Vacancy-mediated rhodium diffusion in molybdenum phosphide (MoP) (P-6m2, no. 187) (substitutional on the P site, paired with a P vacancy, chemical potentials limited by the elemental phases or spontaneous vacancy formation, competing compounds neglected) was studied in optB86b-vdW on r2SCAN geometries (remark: the same calculation in r2SCAN missed its lab check; an upper bound; diffusion in real samples may be far faster), where its activation energy of diffusion with equilibrium vacancies, Mo-rich equals 3.29 eV and its activation energy of diffusion with equilibrium vacancies, P-rich equals 4.66 eV. Within RPBE on r2SCAN geometries, vacancy-mediated chromium diffusion in zirconium (Zr) (P63/mmc, no. 194) (Zr-site substitutional–vacancy pair, vacancy also on the Zr site) (remark: the same calculation in r2SCAN missed its lab check on differences between solutes) is found to have an intrinsic diffusion activation energy (equilibrium vacancies) of 2.79 eV and an E_a for diffusion at constant c_v of 0.74 eV. Within RPBE on r2SCAN geometries, vacancy-mediated zinc diffusion in tantalum hemicarbide (Ta2C) (P-3m1, no. 164) (substitutional on the Ta site, paired with a Ta vacancy, chemical potentials limited by the elemental phases or spontaneous vacancy formation, competing compounds neglected) (remark: the same calculation in r2SCAN missed its lab check; diffusion in real samples may be far faster) is found to have an activation energy of diffusion with equilibrium vacancies, Ta-rich of 7.85 eV and an activation energy of diffusion with equilibrium vacancies, C-rich of 6.86 eV. Vacancy-mediated calcium diffusion in scandium trialuminide (Al3Sc) (Pm-3m, no. 221) (substitutional on the Al site, paired with an Al vacancy, chemical potentials limited by the elemental phases or spontaneous vacancy formation, competing compounds neglected) was studied in optB86b-vdW on r2SCAN geometries (remark: the same calculation in r2SCAN missed its lab check; diffusion in real samples may be far faster), where its activation energy of diffusion with equilibrium vacancies, Al-rich equals 2.31 eV and its activation energy of diffusion with equilibrium vacancies, Sc-rich equals 1.67 eV.